LDA run on CsHI2 [C2/c] finished: bulk modulus = 10 GPa
r2SCAN run on tetragonal SrCuO₂ finished: bulk modulus = 124 GPa